Calculated properties

low-density a-InGaZnO₄ (ρ = 4.75 g/cm³), O atom (bonded to 2 In, 1 Ga and 1 Zn; 3.04 Å from the defect) at interstitial H (charge +1; as a hydroxyl; nearest metals Zn at 2.3 Å, Zn at 2.4 Å, In at 2.6 Å, Zn at 2.7 Å and Ga at 2.9 Å) / HSE06 on r2SCAN geometries (remark: such values missed their lab check; a learned potential made the glass) / oxygen-17 quadrupolar coupling C_Q 4.14 MHz